{"formula": "α-quartz SiO2(0001) with 9.7 geminal silanols per nm²", "case": "etch step (*O)2SiCl2 + Cl2(g) → (*O)SiCl3 + *OCl (Cl2 breaking the Si-O back bond), 1.44 nm² cell", "xc": "r²SCAN+rVV10", "remark": "charges from the smooth valence density", "summed Bader partial charge of the atoms supplied by the gas (after reaction, before product desorption) [e]": -0.46}
{"formula": "β-Si3N4(0001) with 6.0 NH2 and 6.0 NH per nm²", "case": "etch step (*N)2(*NH)GeF + H2O(g) → (*N)2GeF(OH)···*NH2 (H2O adding across the Ge-N back bond (to *NH); Ge in place of the reacting Si atom), 1.50 nm² cell", "xc": "r²SCAN+rVV10", "remark": "charges from the smooth valence density", "net charge of the gas-derived atoms at the transition state from Bader analysis [e]": -0.07, "summed Bader partial charge of the atoms supplied by the gas (after reaction, before product desorption) [e]": -0.14}